{"formula": "Ni12ZnSb3", "sg": "P4/mmm, No. 123", "xc": "GGA-PBEsol", "bulk modulus [GPa]": 195}
{"formula": "AsP5", "sg": "Cm, No. 8", "xc": "PET-MAD-S 1.6+D3(BJ) (machine-learned potential)", "bulk modulus [GPa]": 24}
{"formula": "WPd8", "sg": "I4/mmm, No. 139", "xc": "EAM (force field)", "bulk modulus [GPa]": 167}
{"formula": "Ti3ZnN", "sg": "P63/mmc, No. 194", "xc": "GGA-PBEsol", "bulk modulus [GPa]": 147}
{"formula": "Mo3SeS3Te2", "sg": "Cm, No. 8", "xc": "rVV10", "bulk modulus [GPa]": 51}
{"formula": "ordered In0.75Ga0.25Se", "sg": "Pm-3m, No. 221", "xc": "MACE-MPA-0 (machine-learned potential)", "bulk modulus [GPa]": 42}
{"formula": "Pt2PdB", "sg": "Cmcm, No. 63", "xc": "GGA-PBEsol", "bulk modulus [GPa]": 244}
{"formula": "BaSrCdPBi", "sg": "Cmc21, No. 36", "xc": "GGA-PBEsol", "bulk modulus [GPa]": 37}
{"formula": "Pt2AuCu5", "sg": "I4/mmm, No. 139", "xc": "EAM (force field)", "bulk modulus [GPa]": 145}
{"formula": "Hf2MoSi2", "sg": "P4/mbm, No. 127", "xc": "PET-MAD-S 1.6 (machine-learned potential)", "bulk modulus [GPa]": 161}
{"formula": "BiMnSe3", "sg": "P21/m", "xc": "GGA-PBEsol", "bulk modulus [GPa]": 41}
{"formula": "Ag3Cu4", "sg": "Cm, No. 8", "xc": "EAM (force field)", "bulk modulus [GPa]": 130}
{"formula": "LaY2Cu", "sg": "P4/mmm, No. 123", "xc": "GGA-PBEsol", "bulk modulus [GPa]": 46}
{"formula": "Ta2RuPdSn2", "sg": "I-42d, No. 122", "xc": "r²SCAN", "bulk modulus [GPa]": 171}
{"formula": "Mg2Hg4Se5S", "sg": "P1, No. 1", "xc": "r²SCAN", "bulk modulus [GPa]": 51}
{"formula": "Rh2ZnPdBi8", "sg": "I4/mmm, No. 139", "xc": "GGA-PBEsol", "bulk modulus [GPa]": 82}
{"formula": "CuSn4", "sg": "Ccce, No. 68", "xc": "r²SCAN", "bulk modulus [GPa]": 56}
{"formula": "Ba4Mg4PbGe3", "sg": "I4mm", "xc": "GGA-PBEsol", "bulk modulus [GPa]": 34}
{"formula": "VPd", "sg": "P4/mmm, No. 123", "xc": "r²SCAN", "bulk modulus [GPa]": 216}
{"formula": "In6AsP5", "sg": "P31m", "xc": "PET-OMat-S+D3(BJ) (machine-learned potential)", "bulk modulus [GPa]": 62}
{"formula": "ordered In0.2Ga0.8As", "sg": "I-4m2, No. 119", "xc": "SevenNet-l3i5 (machine-learned potential)", "bulk modulus [GPa]": 57}
{"formula": "La2AgSn2", "sg": "P4/mbm, No. 127", "xc": "PET-OMat-S (machine-learned potential)", "bulk modulus [GPa]": 55}
{"formula": "FePt3Au2", "sg": "C2/m, No. 12", "xc": "SevenNet-l3i5 (machine-learned potential)", "bulk modulus [GPa]": 198}
{"formula": "Cd3Zn2S2Te3", "sg": "R3m, No. 160", "xc": "GGA-PBEsol", "bulk modulus [GPa]": 49}
{"formula": "Ba6ZnIn3Ge4", "sg": "C2, No. 5", "xc": "PET-MAD-S 1.6 (machine-learned potential)", "bulk modulus [GPa]": 34}
{"formula": "HfTiZr2O2", "sg": "Pm, No. 6", "xc": "HSE", "bulk modulus [GPa]": 184}
{"formula": "ordered HfS1.6Se0.4", "sg": "C2/m, No. 12", "xc": "rVV10", "bulk modulus [GPa]": 38}
{"formula": "In2Al2SSe3", "sg": "Pm, No. 6", "xc": "r2SCAN+D3(BJ)", "bulk modulus [GPa]": 29}
{"formula": "Zr3NbBi", "sg": "C2/m, No. 12", "xc": "SevenNet-0 (machine-learned potential)", "remark": "doubtful: it relaxed to a cell whose proportions differ from the given one's by over 8%", "bulk modulus [GPa]": 95}
{"formula": "Hf2TiO6", "sg": "P42/mnm, No. 136", "xc": "GGA-PBEsol", "bulk modulus [GPa]": 224}
{"formula": "Cd3Hg2SeS4", "sg": "Imm2, No. 44", "xc": "PET-MAD-S 1.6 (machine-learned potential)", "bulk modulus [GPa]": 55}
{"formula": "WPt2Ni", "sg": "I4/mmm, No. 139", "xc": "MACE-MPA-0 (machine-learned potential)", "bulk modulus [GPa]": 302}